According to r2SCAN meta-GGA, La4Rh4PbSi3 (space group I4mm) (on the lattice of Y4Rh4PbSi3) has a N(E) within ~0.4 eV of EF of 0.773 states/eV per atom.
According to DFT (PBEsol), RhPtCu2Te8 (space group C2/m) has a N(E) within ~0.4 eV of EF of 0.470 states/eV per atom, a Hill shear modulus of 27.80 GPa, a Young's modulus (Voigt–Reuss–Hill average) of 70.59 GPa, a highest Γ-point phonon frequency of the simulation cell of 207.8 cm^-1, an alloy formation enthalpy from the P2/m parent compounds PtCuTe4 and RhCuTe4 of 1.420 meV per atom and a ν (Hill average) of 0.270.
According to r2SCAN+D3(BJ)-ATM+SOC, CaMgAu2Zn (space group F222) has a N(E) within ~0.4 eV of EF of 0.394 states/eV per atom.
According to DFT (PBEsol), SrRu2GeAs (space group I4mm) (remark: doubtful: it relaxed to a cell whose proportions differ from the given one's by over 8%) has a N(E) within ~0.4 eV of EF of 0.493 states/eV per atom.
At the r2SCAN meta-GGA level, InAlB2SbP3 (space group Pmm2) shows a N(E) within ~0.4 eV of EF of 0.148 states/eV per atom, a highest Γ-point phonon frequency of the simulation cell of 647.6 cm^-1 and an alloy formation enthalpy from the Pmm2 parent compounds InAlB2P4 and InAlB2Sb4 of 36.40 meV per atom.
At the r2SCAN meta-GGA level, Co6Zn3SnPb2 (space group Immm) shows a N(E) within ~0.4 eV of EF of 0.728 states/eV per atom, a spin polarization around the Fermi energy of -33.22 %, a highest Γ-point phonon frequency of the simulation cell of 223.1 cm^-1, a maximum local spin moment of 0.855 μB and an alloy formation enthalpy from the Fm-3m parent compounds Co2ZnSn and Co2ZnPb of 1.277 meV per atom.
According to MS1, HfMoSi4C6 (space group Pmm2) has a N(E) within ~0.4 eV of EF of 0.179 states/eV per atom.
According to r2SCAN+SOC, GaAl5N5As (space group Cm) has a N(E) within ~0.4 eV of EF of 0.039 states/eV per atom.
At the DFT (PBEsol) level, ZrNi2B2 (space group I4/mmm) shows a N(E) within ~0.4 eV of EF of 0.565 states/eV per atom and a highest Γ-point phonon frequency of the simulation cell of 680.8 cm^-1.
According to r2SCAN meta-GGA, SrPdAs (space group I41md) has a N(E) within ~0.4 eV of EF of 0.423 states/eV per atom and a highest Γ-point phonon frequency of the simulation cell of 212.9 cm^-1.
According to WC, InGaSb2P4 (space group Amm2) has a N(E) within ~0.4 eV of EF of 0.323 states/eV per atom.
According to r2SCAN meta-GGA, LaCu2Hg2 (space group Fmmm) has a N(E) within ~0.4 eV of EF of 0.593 states/eV per atom and a highest Γ-point phonon frequency of the simulation cell of 226.8 cm^-1.
At the DFT-LDA level, ZnInAl (space group P4/nmm) (remark: doubtful) shows a N(E) within ~0.4 eV of EF of 0.337 states/eV per atom.
At the mBEEF level, Pt9Al2Ga (space group P-3m1) shows a N(E) within ~0.4 eV of EF of 0.507 states/eV per atom and an alloy formation enthalpy from the Pm-3m parent compounds Pt3Al and Pt3Ga of 1.853 meV per atom.
According to HSE03, TaNb2Ru6Pt3 (space group C2/m) has a N(E) within ~0.4 eV of EF of 0.517 states/eV per atom and an alloy formation enthalpy from the P4/mmm parent compounds NbRu2Pt and TaRu2Pt of -0.076 meV per atom.
According to rVV10, Pt3STe3Se2 (space group R3) has a N(E) within ~0.4 eV of EF of 0.346 states/eV per atom, a Hill shear modulus of 30.82 GPa, a Young's modulus (Voigt–Reuss–Hill average) of 78.69 GPa, an elastic stiffness coefficient c11 of 148.9 GPa, an elastic stiffness coefficient c12 of 51.64 GPa and an elastic stiffness coefficient c13 of 37.38 GPa.
According to HSE06 hybrid DFT, Li2Cu3Ni3 (space group Fmmm) has a N(E) within ~0.4 eV of EF of 0.363 states/eV per atom and a highest Γ-point phonon frequency of the simulation cell of 441.2 cm^-1.
At the HSE06 hybrid DFT level, TaNb4 (space group I4/m) shows a N(E) within ~0.4 eV of EF of 1.161 states/eV per atom.
At the r2SCAN meta-GGA level, Ti6CN5 (space group P-3m1) shows a N(E) within ~0.4 eV of EF of 0.374 states/eV per atom.
According to r2SCAN+SOC, HfZrV10 (space group C2/m) (+1.6% biaxial strain in the (001) plane, other dimensions held) has a N(E) within ~0.4 eV of EF of 1.594 states/eV per atom.
At the r2SCAN+SOC level, Pb5Si3 (space group Amm2) shows a N(E) within ~0.4 eV of EF of 0.392 states/eV per atom.
According to r2SCAN meta-GGA, W2TiMoSe8 (space group Pmm2) (+1.5% shear strain between [010] and [100]) has a N(E) within ~0.4 eV of EF of 0.293 states/eV per atom.
According to DFT (PBEsol), Ni5Pd3Ag2 (space group C2) (remark: doubtful: it relaxed to a cell whose proportions differ from the given one's by over 8%) has a N(E) within ~0.4 eV of EF of 1.421 states/eV per atom, a spin polarization around the Fermi energy of -55.72 %, a Hill shear modulus of 65.38 GPa, a Young's modulus (Voigt–Reuss–Hill average) of 175.5 GPa, a highest Γ-point phonon frequency of the simulation cell of 267.8 cm^-1 and a maximum local spin moment of 0.731 μB.
At the r2SCAN+SOC level, Hf2GaN (space group Cm) shows a N(E) within ~0.4 eV of EF of 0.324 states/eV per atom.
At the vdW-DF-C09 level, WIn2PO8 (space group Cmmm) shows a N(E) within ~0.4 eV of EF of 0.195 states/eV per atom.
According to r2SCAN meta-GGA, TaNbPd (space group P4/nmm) has a N(E) within ~0.4 eV of EF of 0.735 states/eV per atom.
According to r2SCAN meta-GGA, Pd2CuZn (space group Cmmm) has a N(E) within ~0.4 eV of EF of 0.223 states/eV per atom and a highest Γ-point phonon frequency of the simulation cell of 226.1 cm^-1.
At the DFT-LDA level, TaNbN2 (space group P31m) (remark: doubtful) shows a N(E) within ~0.4 eV of EF of 0.126 states/eV per atom.
According to HSE06 hybrid DFT, LaNdIn2O2 (space group Imma) has a N(E) within ~0.4 eV of EF of 0.340 states/eV per atom, a spin polarization around the Fermi energy of -2.28 % and a maximum local spin moment of 2.877 μB.
According to DFT (PBEsol), GaAl6P3As4 (space group C2/m) has a N(E) within ~0.4 eV of EF of 0.361 states/eV per atom, a Hill shear modulus of 38.03 GPa, a Young's modulus (Voigt–Reuss–Hill average) of 100.5 GPa, a ν (Hill average) of 0.321, a polycrystalline longitudinal elastic wave velocity vl of 5.798 km/s and a transverse sound velocity vt of the polycrystalline aggregate of 2.977 km/s.
According to DFT (PBEsol), Hf3V3C5N (space group P4/mmm) has a N(E) within ~0.4 eV of EF of 0.513 states/eV per atom and a maximum local spin moment of 0.175 μB.
According to DFT (PBEsol), Mg2Y6Ga3Si (space group I4mm) (-1.6% biaxial strain in the (001) plane) has a N(E) within ~0.4 eV of EF of 0.664 states/eV per atom, a total energy per atom referenced to zero strain of 2.144 meV per atom and a ⟨σ∥⟩ (tension positive) of -0.892 GPa.